Calculated properties

GaAl<sub>2</sub>B<sub>2</sub>P<sub>5</sub> (space group Cm) by SevenNet-0 (machine-learned potential) => enthalpy of formation -0.3 eV/atom